When Nb4Se3 (space group R-3m, rhombohedral) is calculated with GFN1-xTB (tight binding), the bulk modulus is 48 GPa.
When Ba2TiNbO6 (space group P4/mmm) (+1% biaxial strain in the (001) plane) is calculated with optB88-vdW, the density of states within about 0.2 eV of the Fermi level is 0.225 states/eV per atom, the energy relative to the unstrained cell is 2.553 meV/atom and the mean in-plane stress, positive in tension is 3.353 GPa.
When potassium hexachloroniobate(V) (KNbCl6) (space group P21, monoclinic) is calculated with PET-MAD-S 1.6 (machine-learned potential) (remark: doubtful: it includes the strain energy of another functional's geometry), the energy of formation is -1.74 eV/atom.
When Ba2TiPbO6 (space group Amm2, orthorhombic) is calculated with PBE, the energy of formation is -2.40 eV/atom.
We ran GFN1-xTB (tight binding) on NbMoS4 (space group P-6m2, hexagonal) (remark: doubtful: it relaxed to a cell whose proportions differ from the given one's by over 8%) and found that its volume is 16.6 Å³/atom.
We ran PBE on Na4CuTl3 (space group P-4m2) and found that its volume is 25.3 Å³/atom.
We ran rSCAN on niobium monohydride (NbH) (space group I4/mmm, tetragonal) (under biaxial strain of +1.5% in the (001) plane, other dimensions fixed) and found that its density of states within about 0.2 eV of the Fermi level is 0.385 states/eV per atom and its mean Fermi velocity is 5.838 10⁵ m/s.
We ran LDA on Cs2Tl2I3Cl3 (space group R3m, rhombohedral) (under biaxial strain of +1% in the (0001) plane, other dimensions fixed) (remark: doubtful) and found that its mean electron mass is 0.25 m_e.
When Ti6AlN7 (space group C2/m, monoclinic) is calculated with GFN1-xTB (tight binding), the bulk modulus is 223 GPa.
We ran LDA on FeB-type titanium monosilicide ([100] axis strained by -3.6%, remaining dimensions unchanged) and found that its mean distance to the nearest neighbour is 2.436 Å, its shortest distance from Ti to its first shell of neighbours is 2.505 Å and its longest distance from Ti to its first shell of neighbours is 2.672 Å.
When Sr2HfPbO6 (space group P4/mmm) is calculated with MACE-MPA-0+D3(BJ) (machine-learned potential), the volume is 14.6 Å³/atom.
We ran PBEsol on Ga2PAs (space group Pmn21) (+2.4% uniaxial strain along [010]) and found that its energy relative to the unstrained cell is 4.384 meV/atom and its uniaxial stress, positive in tension is 2.805 GPa.